r²SCAN run on intermetallic LaCuAu4Al2 (space group R-3m) finished: Drude plasma energy ħΩ_p = 5.19 eV, rms Fermi velocity ⟨v_F²⟩^(1/2) = 7.62 ×10⁵ m/s, ρ_0 × λ = 14.6 ×10⁻¹⁶ Ω m², plasma frequency along the direction where it is lowest = 3.21 eV, highest plasma frequency ω_p in any direction = 5.94 eV, resistivity–mean free path product along the best axis = 11.5 ×10⁻¹⁶ Ω m²